Computed values

With binary-encounter-Bethe (BEB) theory on Hartree-Fock orbitals with an ωB97M-V threshold, we obtain for gaseous SeEt2 (name: diethylselenium) (remark: not checked against measurements) a Maxwellian EII rate coefficient at kT_e = 2 eV of 7.3e-16 m³/s, a Maxwellian EII rate coefficient at kT_e = 3 eV of 4.5e-15 m³/s, a Maxwellian EII rate coefficient at kT_e = 5 eV of 2.5e-14 m³/s and a Maxwellian EII rate coefficient at kT_e = 10 eV of 1.2e-13 m³/s.
Calculations on gaseous TaOBr (name: bromooxotantalum) with binary-encounter-Bethe (BEB) theory on Hartree-Fock orbitals with an ωB97M-V threshold (remark: not checked against measurements; Hartree-Fock's electronic state may differ from DFT's; a ground state's spin is unsure) yield a Maxwellian EII rate coefficient at kT_e = 2 eV of 4.4e-16 m³/s, a Maxwellian EII rate coefficient at kT_e = 3 eV of 3e-15 m³/s, a Maxwellian EII rate coefficient at kT_e = 5 eV of 1.7e-14 m³/s and a Maxwellian EII rate coefficient at kT_e = 10 eV of 7.8e-14 m³/s.
Calculations on gaseous LaO(OH) (name: hydroxooxolanthanum) with binary-encounter-Bethe (BEB) theory on Hartree-Fock orbitals with an ωB97M-V threshold (remark: not checked against measurements; Hartree-Fock's electronic state may differ from DFT's) yield a Maxwellian EII rate coefficient at kT_e = 2 eV of 4.6e-16 m³/s, a Maxwellian EII rate coefficient at kT_e = 3 eV of 3e-15 m³/s, a Maxwellian EII rate coefficient at kT_e = 5 eV of 1.6e-14 m³/s and a Maxwellian EII rate coefficient at kT_e = 10 eV of 7.1e-14 m³/s.
Calculations on gaseous AlCl(OiPr) (name: chloro(isopropoxo)aluminium) with binary-encounter-Bethe (BEB) theory on Hartree-Fock orbitals with an ωB97M-V threshold (remark: not checked against measurements) yield a Maxwellian EII rate coefficient at kT_e = 2 eV of 4.2e-16 m³/s, a Maxwellian EII rate coefficient at kT_e = 3 eV of 3e-15 m³/s, a Maxwellian EII rate coefficient at kT_e = 5 eV of 1.9e-14 m³/s and a Maxwellian EII rate coefficient at kT_e = 10 eV of 1e-13 m³/s.
With binary-encounter-Bethe (BEB) theory on Hartree-Fock orbitals with an ωB97M-V threshold, we obtain for gaseous GaCl2(dmp) (name: dichloro(3-dimethylaminopropyl)gallium) (remark: not checked against measurements) a Maxwellian EII rate coefficient at kT_e = 2 eV of 4.1e-16 m³/s, a Maxwellian EII rate coefficient at kT_e = 3 eV of 3.7e-15 m³/s, a Maxwellian EII rate coefficient at kT_e = 5 eV of 2.7e-14 m³/s and a Maxwellian EII rate coefficient at kT_e = 10 eV of 1.5e-13 m³/s.
With binary-encounter-Bethe (BEB) theory on Hartree-Fock orbitals with an ωB97M-V threshold, we obtain for gaseous AsI (name: arsenic monoiodide) (remark: not checked against measurements) a Maxwellian EII rate coefficient at kT_e = 2 eV of 7.2e-16 m³/s, a Maxwellian EII rate coefficient at kT_e = 3 eV of 4.5e-15 m³/s, a Maxwellian EII rate coefficient at kT_e = 5 eV of 2.3e-14 m³/s and a Maxwellian EII rate coefficient at kT_e = 10 eV of 9.3e-14 m³/s.
With binary-encounter-Bethe (BEB) theory on Hartree-Fock orbitals with an ωB97M-V threshold, we obtain for gaseous Ge(NMe2)2 (name: bis(dimethylamido)germanium) (remark: not checked against measurements) a Maxwellian EII rate coefficient at kT_e = 2 eV of 8.6e-16 m³/s, a Maxwellian EII rate coefficient at kT_e = 3 eV of 5.3e-15 m³/s, a Maxwellian EII rate coefficient at kT_e = 5 eV of 2.9e-14 m³/s and a Maxwellian EII rate coefficient at kT_e = 10 eV of 1.4e-13 m³/s.
With binary-encounter-Bethe (BEB) theory on Hartree-Fock orbitals with an ωB97M-V threshold, we obtain for gaseous WCl3Br2 (name: dibromotrichlorotungsten) (remark: not checked against measurements; its ionization threshold is unsure; Hartree-Fock's electronic state may differ from DFT's) a Maxwellian EII rate coefficient at kT_e = 2 eV of 3.9e-16 m³/s, a Maxwellian EII rate coefficient at kT_e = 3 eV of 3.6e-15 m³/s, a Maxwellian EII rate coefficient at kT_e = 5 eV of 2.6e-14 m³/s and a Maxwellian EII rate coefficient at kT_e = 10 eV of 1.4e-13 m³/s.